DFT results

HSE06 on r2SCAN geometries run on amorphous InGaZnO₄ with a low mass density of 5.53 g cm⁻³, Zn atom (bonded to 3 O at 1.85 to 1.95 Å), sample 2, generated by quenching, no defect introduced (remark: such values missed their lab check; a learned potential made the glass) finished: quadrupole coupling C_Q of ⁶⁷Zn = 47.1 MHz